HfTi2CN2 in P3m1
functional: DFT (PBEsol)
product of resistivity and electron mean free path along the c direction: 10.64 10⁻¹⁶ Ω m²

CdSnO3 (cadmium metastannate) in C2/m, -3% biaxial strain in the (001) plane
functional: r2SCAN meta-GGA
cell volume per atom: 12.8 Å3/atom

MgGeO2 in P4/nmm
functional: rev-vdW-DF2
remark: without LO-TO splitting
highest Γ-point phonon frequency: 728 cm^-1

BaCO3 (barium carbonate) in R3m
functional: GW (G0W0@PBE)
computed smallest valence-to-conduction band gap at the same k-point: 6.724 eV